Simulation summary

CaGa2C2 [P2/m] | r²SCAN+rVV10 | energy of formation: 0.40 eV per atom
Al5InN6 [P4/mmm] | MS2 (remark: doubtful: it includes the strain energy of another functional's geometry) | energy of formation: -0.94 eV per atom